Relaxed structures from a DFT study of SiCl4 adsorbed on Si-terminated tetragonal MoSi2(112) precovered with 5.6 I per nm²

They can include metastable forms and reference structures, such as a clean host or a free molecule. Learned potentials proposed many of the starting structures, and made any amorphous part.

A slab (Cl4I7Mo24Si61), relaxed in rev-vdW-DF2 with the first 48 atoms held:
96
Lattice="12.8556 0 0 -3.222 9.6417 0 0 0 30" pbc="T T F"
Si 3.178 3.18 6
Si 9.606 3.18 6
Si -0.039 6.394 6
Si 6.389 6.394 6
Si 3.172 9.608 6
Si 9.6 9.608 6
Si 5.609 2.397 6.673
Si 12.036 2.397 6.673
Si 2.392 5.611 6.673
Si 8.82 5.611 6.673
Si -0.825 8.825 6.673
Si 5.603 8.825 6.673
Mo 1.581 1.583 7.321
Mo 8.009 1.583 7.321
Mo 4.793 4.797 7.321
Mo 11.22 4.797 7.321
Mo 1.576 8.011 7.321
Mo 8.004 8.011 7.321
Si 3.982 0.769 7.968
Si 10.41 0.769 7.968
Si 0.765 3.983 7.968
Si 7.193 3.983 7.968
Si 3.977 7.197 7.968
Si 10.404 7.197 7.968
Si 3.196 3.199 8.641
Si 9.624 3.199 8.641
Si -0.02 6.413 8.641
Si 6.407 6.413 8.641
Si 3.191 9.627 8.641
Si 9.619 9.627 8.641
Mo 5.597 2.385 9.289
Mo 12.024 2.385 9.289
Mo 2.38 5.599 9.289
Mo 8.808 5.599 9.289
Mo -0.836 8.813 9.289
Mo 5.591 8.813 9.289
Si 1.57 1.571 9.937
Si 7.997 1.571 9.937
Si 4.781 4.785 9.937
Si 11.209 4.785 9.937
Si 1.564 7.999 9.937
Si 7.992 7.999 9.937
Si 4 0.787 10.609
Si 10.428 0.787 10.609
Si 0.784 4.001 10.609
Si 7.212 4.001 10.609
Si 3.995 7.215 10.609
Si 10.423 7.215 10.609
Mo 3.188 3.192 11.234
Mo 9.625 3.201 11.24
Mo -0.022 6.406 11.242
Mo 3.192 9.605 11.249
Mo 6.389 6.412 11.262
Mo 9.629 9.625 11.261
Si 5.577 2.405 11.893
Si 12.045 2.393 11.866
Si 8.843 5.615 11.861
Si 2.334 5.658 11.857
Si -0.811 8.829 11.882
Si 5.599 8.826 11.867
Si 1.618 1.602 12.649
Si 4.9 4.749 12.632
Si 8.024 1.575 12.739
Si 11.218 4.782 12.749
Si 1.56 7.992 12.764
Si 8.026 8.005 12.781
Mo 10.442 0.799 13.107
Mo 7.257 4.01 13.129
Mo 10.441 7.218 13.126
Mo 4.03 0.789 13.166
Mo 0.778 3.981 13.153
Mo 4.034 7.257 13.238
Si 9.612 3.153 13.834
Si 6.447 6.342 13.85
Si 3.212 9.579 13.803
Si -0.04 6.293 13.874
Si 9.634 9.606 13.857
Si 2.97 4.949 14.041
Si 5.971 2.231 14.478
Si 12.019 2.439 14.478
Si 2.9 2.647 14.494
Si 8.948 5.613 14.473
Si -0.596 8.656 14.48
Si 5.932 8.743 14.453
I 3.282 6.586 15.973
I 6.364 2.107 16.943
I 11.544 2.617 16.932
I 6.099 8.821 16.936
I 2.487 2.662 16.96
I 8.856 5.708 16.959
I -0.465 8.33 16.97
Cl 5.091 5.209 19.148
Cl 2.963 7.745 19.556
Si 4.494 6.695 20.404
Cl 6.058 7.954 20.76
Cl 3.86 5.889 22.162

A slab (Cl4I7Mo24Si61), relaxed in rev-vdW-DF2 with the first 48 atoms held:
96
Lattice="12.8556 0 0 -3.222 9.6417 0 0 0 30" pbc="T T F"
Si 3.178 3.18 6
Si 9.606 3.18 6
Si -0.039 6.394 6
Si 6.389 6.394 6
Si 3.172 9.608 6
Si 9.6 9.608 6
Si 5.609 2.397 6.673
Si 12.036 2.397 6.673
Si 2.392 5.611 6.673
Si 8.82 5.611 6.673
Si -0.825 8.825 6.673
Si 5.603 8.825 6.673
Mo 1.581 1.583 7.321
Mo 8.009 1.583 7.321
Mo 4.793 4.797 7.321
Mo 11.22 4.797 7.321
Mo 1.576 8.011 7.321
Mo 8.004 8.011 7.321
Si 3.982 0.769 7.968
Si 10.41 0.769 7.968
Si 0.765 3.983 7.968
Si 7.193 3.983 7.968
Si 3.977 7.197 7.968
Si 10.404 7.197 7.968
Si 3.196 3.199 8.641
Si 9.624 3.199 8.641
Si -0.02 6.413 8.641
Si 6.407 6.413 8.641
Si 3.191 9.627 8.641
Si 9.619 9.627 8.641
Mo 5.597 2.385 9.289
Mo 12.024 2.385 9.289
Mo 2.38 5.599 9.289
Mo 8.808 5.599 9.289
Mo -0.836 8.813 9.289
Mo 5.591 8.813 9.289
Si 1.57 1.571 9.937
Si 7.997 1.571 9.937
Si 4.781 4.785 9.937
Si 11.209 4.785 9.937
Si 1.564 7.999 9.937
Si 7.992 7.999 9.937
Si 4 0.787 10.609
Si 10.428 0.787 10.609
Si 0.784 4.001 10.609
Si 7.212 4.001 10.609
Si 3.995 7.215 10.609
Si 10.423 7.215 10.609
Mo -0.015 6.41 11.242
Mo 3.2 3.172 11.259
Mo 9.604 3.195 11.27
Mo 6.418 6.391 11.262
Mo 3.175 9.639 11.292
Mo 9.623 9.625 11.251
Si 5.561 2.449 11.839
Si 12.053 2.393 11.86
Si 2.418 5.6 11.855
Si 8.82 5.615 11.859
Si -0.833 8.837 11.864
Si 5.612 8.828 11.872
Si 1.557 7.993 12.65
Si 8.103 1.546 12.667
Si 1.575 1.565 12.717
Si 11.232 4.786 12.714
Si 8.037 8.003 12.747
Si 4.814 4.779 12.807
Mo 10.465 0.789 13.137
Mo 0.788 4.008 13.106
Mo -2.401 7.212 13.106
Mo 4.019 7.203 13.122
Mo 4.005 0.75 13.264
Mo 7.268 4.053 13.257
Si 3.1 3.338 13.84
Si -0.001 6.31 13.824
Si 6.424 6.393 13.832
Si 9.701 3.135 13.86
Si 9.648 9.566 13.856
Si 3.143 9.324 13.951
Si 6.153 1.941 14.135
Si 9.174 5.534 14.448
Si -0.633 2.334 14.466
Si 2.438 5.69 14.474
Si -0.627 8.563 14.466
Si 5.9 8.697 14.481
I 3.308 1.838 15.901
I 6.765 3.396 16.103
I 9.174 5.841 16.946
I -0.706 2.391 16.975
I 2.651 5.603 16.966
I -0.503 8.185 16.969
I 5.749 8.791 16.982
Cl 5.769 0.758 18.906
Cl 2.752 1.997 19.594
Cl 5.42 3.976 19.672
Si 4.736 2.092 20.05
Cl 5.005 1.652 22.017

A slab (Cl4I7Mo24Si61), relaxed in rev-vdW-DF2 with the first 48 atoms held:
96
Lattice="12.8556 0 0 -3.222 9.6417 0 0 0 30" pbc="T T F"
Si 3.178 3.18 6
Si 9.606 3.18 6
Si -0.039 6.394 6
Si 6.389 6.394 6
Si 3.172 9.608 6
Si 9.6 9.608 6
Si 5.609 2.397 6.673
Si 12.036 2.397 6.673
Si 2.392 5.611 6.673
Si 8.82 5.611 6.673
Si -0.825 8.825 6.673
Si 5.603 8.825 6.673
Mo 1.581 1.583 7.321
Mo 8.009 1.583 7.321
Mo 4.793 4.797 7.321
Mo 11.22 4.797 7.321
Mo 1.576 8.011 7.321
Mo 8.004 8.011 7.321
Si 3.982 0.769 7.968
Si 10.41 0.769 7.968
Si 0.765 3.983 7.968
Si 7.193 3.983 7.968
Si 3.977 7.197 7.968
Si 10.404 7.197 7.968
Si 3.196 3.199 8.641
Si 9.624 3.199 8.641
Si -0.02 6.413 8.641
Si 6.407 6.413 8.641
Si 3.191 9.627 8.641
Si 9.619 9.627 8.641
Mo 5.597 2.385 9.289
Mo 12.024 2.385 9.289
Mo 2.38 5.599 9.289
Mo 8.808 5.599 9.289
Mo -0.836 8.813 9.289
Mo 5.591 8.813 9.289
Si 1.57 1.571 9.937
Si 7.997 1.571 9.937
Si 4.781 4.785 9.937
Si 11.209 4.785 9.937
Si 1.564 7.999 9.937
Si 7.992 7.999 9.937
Si 4 0.787 10.609
Si 10.428 0.787 10.609
Si 0.784 4.001 10.609
Si 7.212 4.001 10.609
Si 3.995 7.215 10.609
Si 10.423 7.215 10.609
Mo 6.4 6.404 11.23
Mo 3.191 9.613 11.24
Mo 3.202 3.196 11.259
Mo 9.627 3.188 11.268
Mo -0.042 6.422 11.263
Mo 9.611 9.605 11.28
Si 8.772 5.633 11.846
Si 5.621 2.391 11.865
Si 12.035 2.401 11.873
Si 2.406 5.605 11.865
Si -0.813 8.832 11.861
Si 5.549 8.867 11.853
Si 4.818 4.806 12.635
Si 8.115 7.965 12.646
Si 11.25 4.787 12.732
Si 1.598 8.003 12.72
Si 7.985 1.545 12.773
Si 1.631 1.589 12.769
Mo 4.038 0.795 13.11
Mo 0.805 4.016 13.113
Mo 7.216 3.994 13.147
Mo 10.473 0.813 13.233
Mo 3.993 7.189 13.154
Mo -2.385 7.24 13.271
Si 9.669 3.079 13.827
Si 0.029 6.355 13.845
Si -3.174 9.604 13.838
Si 3.231 3.169 13.862
Si 3.19 9.505 13.882
Si 6.176 8.156 14.044
Si 9.053 5.292 14.251
Si 5.844 2.217 14.466
Si -0.432 2.289 14.46
Si 2.454 5.599 14.485
Si 6.098 5.858 14.476
Si -0.472 8.759 14.454
I 9.777 0.105 16.004
I 9.873 6.645 16.167
I -0.49 9.091 16.945
I 6.051 1.888 16.956
I -0.402 2.483 16.953
I 2.075 5.75 16.959
I 5.95 5.813 16.988
Cl 8.992 3.792 18.807
Cl -1.247 5.743 19.491
Si 10.354 4.313 20.228
Cl 11.441 2.676 20.764
Cl 9.379 5.044 21.858

A slab (Cl4I7Mo24Si61), relaxed in rev-vdW-DF2 with the first 48 atoms held:
96
Lattice="12.8556 0 0 -3.222 9.6417 0 0 0 30" pbc="T T F"
Si 3.178 3.18 6
Si 9.606 3.18 6
Si -0.039 6.394 6
Si 6.389 6.394 6
Si 3.172 9.608 6
Si 9.6 9.608 6
Si 5.609 2.397 6.673
Si 12.036 2.397 6.673
Si 2.392 5.611 6.673
Si 8.82 5.611 6.673
Si -0.825 8.825 6.673
Si 5.603 8.825 6.673
Mo 1.581 1.583 7.321
Mo 8.009 1.583 7.321
Mo 4.793 4.797 7.321
Mo 11.22 4.797 7.321
Mo 1.576 8.011 7.321
Mo 8.004 8.011 7.321
Si 3.982 0.769 7.968
Si 10.41 0.769 7.968
Si 0.765 3.983 7.968
Si 7.193 3.983 7.968
Si 3.977 7.197 7.968
Si 10.404 7.197 7.968
Si 3.196 3.199 8.641
Si 9.624 3.199 8.641
Si -0.02 6.413 8.641
Si 6.407 6.413 8.641
Si 3.191 9.627 8.641
Si 9.619 9.627 8.641
Mo 5.597 2.385 9.289
Mo 12.024 2.385 9.289
Mo 2.38 5.599 9.289
Mo 8.808 5.599 9.289
Mo -0.836 8.813 9.289
Mo 5.591 8.813 9.289
Si 1.57 1.571 9.937
Si 7.997 1.571 9.937
Si 4.781 4.785 9.937
Si 11.209 4.785 9.937
Si 1.564 7.999 9.937
Si 7.992 7.999 9.937
Si 4 0.787 10.609
Si 10.428 0.787 10.609
Si 0.784 4.001 10.609
Si 7.212 4.001 10.609
Si 3.995 7.215 10.609
Si 10.423 7.215 10.609
Mo 3.198 3.177 11.248
Mo -0.028 6.406 11.234
Mo 6.409 6.415 11.239
Mo 9.618 9.62 11.242
Mo 9.635 3.197 11.261
Mo 3.172 9.626 11.263
Si 5.604 2.398 11.868
Si 12.051 2.401 11.881
Si 2.361 5.62 11.892
Si 8.828 5.606 11.867
Si 5.626 8.83 11.859
Si -0.882 8.871 11.857
Si 1.683 7.963 12.634
Si -1.599 4.816 12.651
Si 4.808 4.789 12.739
Si 8.001 7.996 12.748
Si 1.566 1.564 12.765
Si 8.031 1.576 12.782
Mo 10.447 0.79 13.123
Mo 7.226 4.012 13.108
Mo 4.041 7.224 13.127
Mo 4.04 0.829 13.242
Mo 0.813 4.004 13.166
Mo 10.417 7.195 13.153
Si 3.217 3.151 13.803
Si 6.396 6.365 13.834
Si 9.641 3.178 13.856
Si 9.598 9.508 13.873
Si 3.231 9.555 13.852
Si -0.25 8.166 14.043
Si -0.596 2.231 14.479
Si 5.942 2.313 14.459
Si 2.758 5.443 14.474
Si 8.806 5.648 14.479
Si -0.312 5.865 14.493
Si 5.74 8.82 14.464
I 3.282 0.162 15.982
I 6.109 2.372 16.946
I 3.175 5.354 16.929
I 8.335 5.813 16.936
I 5.685 8.93 16.947
I -0.47 1.914 16.967
I -0.715 5.879 16.962
Cl 1.825 8.456 19.159
Cl 7.495 0.699 20.399
Cl 4.579 7.03 20.363
Si 3.27 8.576 20.586
Cl 2.417 8.478 22.431

A slab (Cl4I7Mo24Si61), relaxed in rev-vdW-DF2 with the first 48 atoms held:
96
Lattice="12.8556 0 0 -3.222 9.6417 0 0 0 30" pbc="T T F"
Si 3.178 3.18 6
Si 9.606 3.18 6
Si -0.039 6.394 6
Si 6.389 6.394 6
Si 3.172 9.608 6
Si 9.6 9.608 6
Si 5.609 2.397 6.672
Si 12.036 2.397 6.672
Si 2.392 5.611 6.672
Si 8.82 5.611 6.672
Si -0.825 8.824 6.672
Si 5.603 8.824 6.672
Mo 1.581 1.583 7.32
Mo 8.009 1.583 7.32
Mo 4.793 4.797 7.32
Mo 11.22 4.797 7.32
Mo 1.576 8.01 7.32
Mo 8.004 8.01 7.32
Si 3.982 0.769 7.968
Si 10.41 0.769 7.968
Si 0.765 3.983 7.968
Si 7.193 3.983 7.968
Si 3.977 7.197 7.968
Si 10.404 7.197 7.968
Si 3.196 3.199 8.641
Si 9.624 3.199 8.641
Si -0.02 6.413 8.641
Si 6.407 6.413 8.641
Si 3.191 9.627 8.641
Si 9.619 9.627 8.641
Mo 5.597 2.385 9.289
Mo 12.024 2.385 9.289
Mo 2.38 5.599 9.289
Mo 8.808 5.599 9.289
Mo -0.836 8.813 9.289
Mo 5.591 8.813 9.289
Si 1.57 1.571 9.937
Si 7.997 1.571 9.937
Si 4.781 4.785 9.937
Si 11.209 4.785 9.937
Si 1.564 7.999 9.937
Si 7.992 7.999 9.937
Si 4 0.787 10.609
Si 10.428 0.787 10.609
Si 0.784 4.001 10.609
Si 7.212 4.001 10.609
Si 3.995 7.215 10.609
Si 10.423 7.215 10.609
Mo 3.186 9.619 11.242
Mo 3.198 3.199 11.262
Mo 9.628 3.204 11.254
Mo -0.014 6.403 11.294
Mo 6.401 6.403 11.255
Mo 9.617 9.631 11.251
Si 5.615 2.394 11.872
Si 12.039 2.413 11.869
Si 8.826 5.609 11.863
Si -0.817 8.843 11.866
Si 5.602 8.837 11.856
Si 2.382 5.601 11.983
Si 4.857 4.77 12.589
Si 1.57 1.592 12.697
Si 1.626 8.041 12.722
Si 7.977 8.005 12.733
Si 8.006 1.561 12.75
Si 11.209 4.798 12.766
Mo 4.015 0.822 13.137
Mo 10.433 0.792 13.12
Mo 7.239 3.998 13.137
Mo 4.058 7.227 13.144
Mo 10.383 7.241 13.113
Mo 0.771 3.941 13.181
Si 9.61 3.148 13.841
Si -0.186 6.717 13.805
Si 9.565 9.585 13.831
Si 3.176 3.145 13.861
Si 6.422 6.341 13.851
Si 3.214 9.533 13.85
Si 5.911 2.215 14.48
Si -0.768 2.32 14.478
Si 8.918 5.617 14.473
Si 5.836 8.744 14.459
Si -0.95 9.101 14.494
Si 3.557 5.386 14.714
I 0.679 5.351 15.744
I 6.22 1.771 16.933
I 6.063 8.703 16.934
I 12.028 2.169 16.989
I 9.01 5.529 16.968
I -0.862 8.999 16.991
I 4.291 5.107 17.08
Cl 2.332 8.058 19.12
Cl 7.75 0.576 20.377
Cl 5.168 6.959 20.492
Si 3.699 8.368 20.595
Cl 2.78 8.25 22.407
